First-principles data

cubic TlTaKrCl<sub>6</sub> [F-43m, cubic]
functional: an optimally tuned hybrid (PBE-based, with a spin-orbit correction)
computed difference between the minimum direct gap and the fundamental gap with the optimally tuned hybrid functional: 0.00 eV

rhombohedral BiI<sub>3</sub> [R-3, rhombohedral]
functional: an optimally tuned hybrid (PBE-based, with a spin-orbit correction)
computed difference between the minimum direct gap and the fundamental gap with the optimally tuned hybrid functional: 0.10 eV

trigonal Ba<sub>3</sub>Bi<sub>2</sub>Si<sub>3</sub>O<sub>12</sub> [P-3, trigonal]
functional: an optimally tuned hybrid (PBE-based, with a spin-orbit correction)
computed difference between the minimum direct gap and the fundamental gap with the optimally tuned hybrid functional: 0.25 eV

cubic Rb<sub>3</sub>YCl<sub>6</sub> [Fm-3m, cubic]
functional: an optimally tuned hybrid (PBE-based, with a spin-orbit correction)
computed difference between the minimum direct gap and the fundamental gap with the optimally tuned hybrid functional: 0.00 eV

chalcopyrite CuAlS<sub>2</sub>
functional: an optimally tuned hybrid (PBE-based, with a spin-orbit correction)
computed difference between the minimum direct gap and the fundamental gap with the optimally tuned hybrid functional: 0.00 eV

K2PbCr2O8 [R-3m]
functional: an optimally tuned hybrid (PBE-based, with a spin-orbit correction)
computed difference between the minimum direct gap and the fundamental gap with the optimally tuned hybrid functional: 0.06 eV

RbK3S2 [Pn-3m]
functional: an optimally tuned hybrid (PBE-based, with a spin-orbit correction)
computed difference between the minimum direct gap and the fundamental gap with the optimally tuned hybrid functional: 0.00 eV

LaP3O9 [C2221]
functional: an optimally tuned hybrid (PBE-based, with a spin-orbit correction)
computed difference between the minimum direct gap and the fundamental gap with the optimally tuned hybrid functional: 0.00 eV

tetragonal LiBaAgS<sub>2</sub> [I-4m2, tetragonal]
functional: an optimally tuned hybrid (PBE-based, with a spin-orbit correction)
computed difference between the minimum direct gap and the fundamental gap with the optimally tuned hybrid functional: 0.00 eV

triclinic Lu<sub>4</sub>Sn<sub>3</sub>O<sub>12</sub> [P-1, triclinic]
functional: an optimally tuned hybrid (PBE-based, with a spin-orbit correction)
computed difference between the minimum direct gap and the fundamental gap with the optimally tuned hybrid functional: 0.09 eV

Cu2WSe4 [I-42m]
functional: an optimally tuned hybrid (PBE-based, with a spin-orbit correction)
computed difference between the minimum direct gap and the fundamental gap with the optimally tuned hybrid functional: 0.25 eV

monoclinic CaS<sub>2</sub>O<sub>6</sub> [P2<sub>1</sub>/c, monoclinic]
functional: an optimally tuned hybrid (PBE-based)
computed difference between the minimum direct gap and the fundamental gap with the optimally tuned hybrid functional: 0.00 eV
tuned short-range Hartree–Fock exchange fraction: 36.8 %
spatial spread of the Wannier orbital on which the hybrid functional is tuned: 3.03 Å²

tetragonal BaWO<sub>4</sub>
functional: an optimally tuned hybrid (PBE-based, with a spin-orbit correction)
computed difference between the minimum direct gap and the fundamental gap with the optimally tuned hybrid functional: 0.06 eV

tetragonal K<sub>2</sub>UO<sub>4</sub> [I4/mmm, tetragonal]
functional: an optimally tuned hybrid (PBE-based, with a spin-orbit correction)
computed difference between the minimum direct gap and the fundamental gap with the optimally tuned hybrid functional: 0.47 eV

tetragonal KInTe<sub>2</sub> [I4/mcm, tetragonal]
functional: an optimally tuned hybrid (PBE-based, with a spin-orbit correction)
computed difference between the minimum direct gap and the fundamental gap with the optimally tuned hybrid functional: 0.41 eV

orthorhombic MgZn<sub>3</sub>Se<sub>4</sub> [Pmn2<sub>1</sub>, orthorhombic]
functional: an optimally tuned hybrid (PBE-based, with a spin-orbit correction)
computed difference between the minimum direct gap and the fundamental gap with the optimally tuned hybrid functional: 0.00 eV